First-principles data

At the r²SCAN level, a random alloy of Sc1.5In0.5Ge2O7 (C2/m) shows a ΔE$_{mix}$ of 0.0 meV/atom, an Ω (regular solution model) of 0.001 eV per shared site, a D$_{calc}$ of 4.59 g/cm^3 and a V/V$_{Vegard}$ − 1 of -0.2 %.
According to r2SCAN+rVV10, a random alloy of Zn0.933Cr0.067Te (F-43m) has a ΔE$_{mix}$ of 12.3 meV/atom, an Ω (regular solution model) of 0.395 eV per shared site, a net spin magnetic moment per atom of 0.13 μB per atom, a D$_{calc}$ of 5.65 g/cm^3 and a V/V$_{Vegard}$ − 1 of 0.0 %.
According to r²SCAN, a randomly mixed alloy of Nb$_2$Al$_{0.25}$In$_{0.75}$C (P6$_3$/mmc, hexagonal) has a ΔE$_{mix}$ of 7.8 meV/atom, an Ω (regular solution model) of 0.167 eV per shared site, a D$_{calc}$ of 7.78 g/cm^3 and a V/V$_{Vegard}$ − 1 of 0.2 %.
At the r²SCAN level, a randomly mixed alloy of (Nb$_x$V$_{1-x}$)$_2$CAs (x = 0.75) (P6$_3$/mmc, hexagonal) shows a ΔE$_{mix}$ of 27.1 meV/atom, an Ω (regular solution model) of 0.289 eV per shared site, a D$_{calc}$ of 7.58 g/cm^3 and a V/V$_{Vegard}$ − 1 of 0.7 %.
At the r2SCAN+rVV10 level, a random alloy of Cd0.5Mn0.5Se (P63mc) shows a ΔE$_{mix}$ of 6.3 meV/atom, an Ω (regular solution model) of 0.050 eV per shared site, a net spin magnetic moment per atom of 0.00 μB per atom, a D$_{calc}$ of 5.09 g/cm^3 and a V/V$_{Vegard}$ − 1 of 0.2 %.
At the r2SCAN+rVV10 level, a randomly mixed alloy of CdSn$_x$Si$_{1-x}$P$_2$ (x = 0.633) (I$\bar{4}$2d, tetragonal) shows a ΔE$_{mix}$ of 11.2 meV/atom, an Ω (regular solution model) of 0.193 eV per shared site, a D$_{calc}$ of 4.57 g/cm^3 and a V/V$_{Vegard}$ − 1 of -0.1 %.
At the r²SCAN level, a randomly mixed alloy of MgSi$_x$Ge$_{1-x}$P$_2$ (x = 0.25) (I$\bar{4}$2d, tetragonal) shows a ΔE$_{mix}$ of 0.6 meV/atom, an Ω (regular solution model) of 0.014 eV per shared site, a D$_{calc}$ of 2.82 g/cm^3 and a V/V$_{Vegard}$ − 1 of 0.0 %.
At the r²SCAN level, a randomly mixed alloy of Cu$_2$Zn$_{0.25}$Fe$_{0.75}$GeS$_4$ (I$\bar{4}$2m, tetragonal) shows a ΔE$_{mix}$ of -0.2 meV/atom, an Ω (regular solution model) of -0.010 eV per shared site, a net spin magnetic moment per atom of 0.00 μB per atom, a D$_{calc}$ of 4.35 g/cm^3 and a V/V$_{Vegard}$ − 1 of -0.1 %.
At the r²SCAN level, a random alloy of Cu2HgGe0.133Sn0.867S4 (I-42m) shows a ΔE$_{mix}$ of 1.3 meV/atom, an Ω (regular solution model) of 0.090 eV per shared site, a D$_{calc}$ of 5.58 g/cm^3 and a V/V$_{Vegard}$ − 1 of 0.0 %.
At the r2SCAN+rVV10 level, a random alloy of GaSe0.104S0.896 (P63/mmc) shows a ΔE$_{mix}$ of 1.9 meV/atom, an Ω (regular solution model) of 0.042 eV per shared site, a D$_{calc}$ of 4.04 g/cm^3 and a V/V$_{Vegard}$ − 1 of 0.2 %.
According to r2SCAN+U, a randomly mixed alloy of V$_x$Ge$_{1-x}$O$_2$ (x = 0.125) (P4$_2$/mnm, tetragonal) has a ΔE$_{mix}$ of -0.3 meV/atom, an Ω (regular solution model) of -0.009 eV per shared site, a net spin magnetic moment per atom of 0.04 μB per atom, a D$_{calc}$ of 6.02 g/cm^3 and a V/V$_{Vegard}$ − 1 of 0.0 %.
According to r2SCAN+U, a random alloy of NiMn0.25Rh0.75F6 (R-3) has a ΔE$_{mix}$ of 0.6 meV/atom, an Ω (regular solution model) of 0.026 eV per shared site, a net spin magnetic moment per atom of 0.44 μB per atom, a D$_{calc}$ of 4.65 g/cm^3 and a V/V$_{Vegard}$ − 1 of 0.0 %.
According to r²SCAN, a randomly mixed alloy of Mo$_{1.25}$V$_{3.75}$Si$_3$ (I4/mcm, tetragonal) has a ΔE$_{mix}$ of -14.7 meV/atom, an Ω (regular solution model) of -0.126 eV per shared site, a D$_{calc}$ of 6.22 g/cm^3 and a V/V$_{Vegard}$ − 1 of 0.2 %.
According to r2SCAN+U, a randomly mixed alloy of (Ti$_x$Al$_{1-x}$)$_2$O$_3$ (x = 0.25) (P$\bar{1}$, triclinic) has a ΔE$_{mix}$ of 46.8 meV/atom, an Ω (regular solution model) of 0.624 eV per shared site, a net spin magnetic moment per atom of 0.00 μB per atom, a D$_{calc}$ of 4.10 g/cm^3 and a V/V$_{Vegard}$ − 1 of 0.6 %.
At the r²SCAN level, a randomly mixed alloy of Ag$_{1-x}$Al$_x$ (x = 0.508) (Fm$\bar{3}$m, cubic) shows a ΔE$_{mix}$ of -1.1 meV/atom, an Ω (regular solution model) of -0.004 eV per shared site, a D$_{calc}$ of 6.75 g/cm^3 and a V/V$_{Vegard}$ − 1 of -0.9 %.
At the r²SCAN level, a randomly mixed alloy of ZnSi$_x$Ge$_{1-x}$N$_2$ (x = 0.875) (Pna2$_1$, orthorhombic) shows a ΔE$_{mix}$ of 3.1 meV/atom, an Ω (regular solution model) of 0.115 eV per shared site, a D$_{calc}$ of 5.07 g/cm^3 and a V/V$_{Vegard}$ − 1 of 0.0 %.